Simulation summary

At the r2SCAN on HSE06 geometries level, the F_O-Ti_Zr complex in m-zirconia (charge -1, spin 1, on the O site with 3 Zr at a mean 2.09 Å, about C1 symmetry, nucleus: O with 3 Zr at 2.12 to 2.20 Å and 1 Ti at 2.29 Å, 2.29 Å from the atom with the most spin) (remark: in a test radical the isotropic part was over 25% off the all-electron value) shows an isotropic ¹⁷O hyperfine coupling a of 0.52 MHz and an axial ¹⁷O hyperfine coupling b (A∥ = a + 2b) of 0.54 MHz.

At the HSE06 level, Si on Hf's site next to Si on Hf's site in monoclinic HfO2 [P21/c] (charge -1, spin 1/2, about C1 symmetry, nucleus: O with 3 Hf at 2.09 to 2.15 Å, 2.75 Å from the atom with the most spin) (remark: this charge is never the stable one) shows an isotropic ¹⁷O hyperfine coupling a of -57.1 MHz, an axial ¹⁷O hyperfine coupling b (A∥ = a + 2b) of -6.80 MHz, a quadrupole coupling eQVzz/h of ¹⁷O of 0.69 MHz, a field-gradient asymmetry η of 0.58, a net spin on the atom (in its Voronoi cell) of 0.066 electrons and a net s spin on the atom (in its PAW sphere) of 0.006 electrons.

At the PBEsol on HSE06 geometries level, Y on Al's site next to Zr on Al's site in alpha-Al2O3 [R-3c] (charge 0, spin 1/2, about C3 symmetry, nucleus: O with 2 Al at 1.83 to 1.84 Å, 1 Zr at 2.16 Å and 1 Y at 2.28 Å, 2.16 Å from the atom with the most spin, mean of 3 alike) shows an isotropic ¹⁷O hyperfine coupling a of -3.94 MHz, an axial ¹⁷O hyperfine coupling b (A∥ = a + 2b) of -3.87 MHz, a quadrupole coupling eQVzz/h of ¹⁷O of -3.19 MHz and a net spin on the atom (in its Voronoi cell) of 0.045 electrons.